First-principles data

We ran r2SCAN+rVV10 on β-Si3N4(10-10) with 4.5 NH2 and 4.5 NH per nm², after replacing 0.8 NH2 per nm² by F (1.32 nm² cell) and found that its mean Bader charge before the modification (surface Si bonded to 1 F of the added atoms) is 3.21 e, its mean Bader charge after the modification (surface Si bonded to 1 F of the added atoms) is 3.25 e, its mean length of the intact back bonds to N before the modification (surface Si bonded to 1 F of the added atoms) is 1.733 Å and its mean length of the intact back bonds to N after the modification (surface Si bonded to 1 F of the added atoms) is 1.710 Å.
When As-site Sc (Sc_As) in monoclinic arsenic(III) selenide (4e Wyckoff site, 3 Se neighbours, mean distance 2.42 Å) is calculated with r2SCAN+rVV10 with HSE06 band edges (remark: a charge may not be stable; a further charge may be stable), the highest stable charge is 2 e.
When a Cl atom (bonded to 3 Pd of the surface) of the adsorbed product of the step MoCl5 → MoCl4* + Cl* on bare Pd(111) (coverage 0.95 per nm²) is calculated with PBEsol ΔSCF on r2SCAN+rVV10 geometries (remark: its lab check passed, but had no case like this; may be in another magnetic state; the product may have lower forms), the core-level Cl 2p3/2 binding energy (from the Fermi level, calibrated to one measured line) is 198.10 eV.
When Zr replacing Al at the 180° (21-30) DW in wurtzite-phase AlN (IDB* inversion domain boundary, kinks every 2½ unit cells, wall step by motion of these kinks, defect charge +1, 1 defect per 123 Å² of wall) is calculated with HSE06 on r2SCAN+rVV10 geometries (remark: not checked against measurements; uncorrected for its images' field, which can attract the wall), the binding energy to the wall (positive if they attract) is 0.080 eV and the size of its energy difference between the two domains is 0.001 eV.
We ran r2SCAN on r2SCAN+rVV10 geometries on a C atom (in C12H33N4Zr; bonded to 3 H and N; one of 4 alike) of reacted Zr(NEtMe)4 (turned into C12H33N4Zr (with H from the slab, on O)) on a-Al2O3 (7.2 OH/nm²) (adsorption density 0.45 nm⁻²) (remark: one small patch, and a learned potential made the glass; the surface is metastable, as it has a lower form; other products may be lower) and found that its Bader charge of C (ground state) is 0.36 e, its Bader charge of C (with the core hole, counting its charge) is -0.75 e, its adsorbate's gain of Bader electrons with the core hole (which overstates the charge transfer) is 0.07 and its range of the initial-state C 1s shifts over the like atoms (highest less lowest) is 0.23 eV.
When Sc diffusion by exchange with a vacancy in AlMo3 (space group Pm-3n, No. 223) (occupying the Mo lattice site, associated with a missing Mo atom) is calculated with r²SCAN (remark: not checked against measurements; an upper bound; activation energies built on it missed their lab check), the migration barrier (along [010]) is 4.02 eV, the upper bound on the migration barrier (in all three dimensions) is 4.15 eV and the top of the highest hop in which the guest moves (above the lowest guest-vacancy pair) is 2.84 eV.
We ran GGA-PBEsol on undoped tetragonal Hf0.5Zr0.5O2 (P42/nmc) with charge-uncompensated vacancies on 3.12% of O sites (lattice-matched to the polar phase's (111) plane under 0% biaxial strain, own minimum-energy orientation, cation disorder from a single Hf16Zr16O62 SQS) (remark: not checked against measurements) and found that its calculated band gap (counting any defect levels) is 1.0 eV.
We ran r2SCAN+rVV10 on r2SCAN geometries on the recoil ejection of HfF from the surface of reconstructed bare m-HfO2 (001), with O swapped for 2 F at 11.4 nm⁻² (HfF with its bridging ligands kicked collectively along the outward normal, 2 Hf–O + 4 Hf–F + 1 F–Hf bonds to the surface, Hf depth 1.22 Å below the top atom, cell area 1.06 nm², 0 K) (remark: not checked against measurements) and found that its frozen-atom removal energy (to take neutral HfF far away with every atom frozen) is 22.74 eV.
When a 4-layer stack of WSi2N4 in AbBcBbA CaAbAaC AbBcBbA BcCaCcB stacking (stacking sequence read from the bottom up, capital letters denote anions) is calculated with r2SCAN+rVV10 (remark: not checked against measurements), the mean electrostatic potential at layer 2's atoms minus layer 1's (from the bottom) is -124.0 mV, the electron transfer upward from layer 1 to layer 2 is 2.67 ×10¹² cm⁻², the mean electrostatic potential at layer 3's atoms minus layer 2's (from the bottom) is 130.7 mV, the electron transfer upward from layer 2 to layer 3 is -2.71 ×10¹² cm⁻², the mean electrostatic potential at layer 4's atoms minus layer 3's (from the bottom) is 127.5 mV and the electron transfer upward from layer 3 to layer 4 is -2.67 ×10¹² cm⁻².
When an ordered monolayer of the carboxylic acid C8H8O2 (R-COOH → RCOO* + ½ H2, R = benzyl) on clean Ir(111) single-crystal surface is calculated with BEEF-vdW on rev-vdW-DF2 geometries (remark: this kind of calculation missed its lab check), the packing density with the lowest energy per molecule (out of 3.93, 4.49 and 5.24) is 3.93 molecules/nm².
We ran PBEsol + Kubo-Greenwood on randomly placed Ga atoms on Si sites in CoSi2 (space group Fm-3m) (2.9 per 100 lattice sites, or 4% of the Si sites, atoms at rest, averaged over directions) (remark: the extrapolation to zero broadening is over 20% unsure) and found that its residual resistivity is 4.2 μΩ cm and its residual resistivity per defect concentration is 1.4 μΩ cm per % of sites.
When a short-circuited Mo(110)/Hf0.5Zr0.5O2(001)/Mo(110) capacitor with a polar Pca2_1 film (8 cation planes thick, ordered alloy, bcc Mo strained to fit the film, single domain, polarization counted from cubic fluorite, with In in place of all the outermost cations and 1/2 O removed for each outermost cation at its top interface) is calculated with PBEsol with a finer k-mesh on r2SCAN+rVV10 geometries (remark: not checked against measurements; an interface reacted), the energy difference between the polarities (polarized up minus down) is -1.18 J/m².
We ran r²SCAN on a freestanding 1.22-nm-thick (100)-oriented thin film of AlPt (space group P2_13, No. 198) (thickness: 10 atomic layers, both terminations: Al/Pt, cut 0.92 Å above the next Al/Pt layer, top-face adsorbate: N (ordered, 4.2 atoms/nm²), T: 300 K, current: in-plane <100> axis of higher conductance, projection: atomic spheres) (remark: the adsorbed layer is unstable against desorbing as molecules) and found that its share of the ballistic conductance (on the adsorbed N) is 4.0 %, its share of the ballistic conductance (layer 1 from the top, Al/Pt) is 11.1 %, its share of the ballistic conductance (layer 2 from the top, Al/Pt) is 7.9 %, its share of the ballistic conductance (layer 3 from the top, Al/Pt) is 9.6 %, its share of the ballistic conductance (layer 4 from the top, Al/Pt) is 8.5 % and its share of the ballistic conductance (layer 5 from the top, Al/Pt) is 8.2 %.
When the reaction SiH2Cl2(g) → SiHCl2* + H* (dissociative adsorption) at the two atoms of one dimer (bare Si and bare Si) on clean Si(001)-2×1 with +1.5% in-plane biaxial strain (surface cell area 2.44 nm²) is calculated with rev-vdW-DF2//r2SCAN+rVV10 (remark: r2SCAN+rVV10 missed its lab check on barriers), the activation barrier (from the adsorbed state) is 0.31 eV and the overall barrier (largest rise from any state to a later one) is 0.31 eV.
When cubic zinc-blende Al0.75Sc0.25N with 2.08% of the cations substituted by Mg and 2.08% by Zr (zero pressure, one Al34Sc12ZrMgN48 SQS) is calculated with GGA-PBEsol (remark: not checked against measurements), the energy relative to the wurtzite phase is 103.7 meV per formula unit.
When an In atom (bonded to 6 O at 2.10 to 2.47 Å) in amorphous oxide of In and Ga in the atomic ratio 1:2 (melt-quench model no. 5, without defects) is calculated with r²SCAN (remark: such values missed their lab check, which had only other elements; a learned potential made the glass), the quadrupole coupling C_Q of ¹¹⁵In is -228 MHz and the field-gradient asymmetry η is 0.17.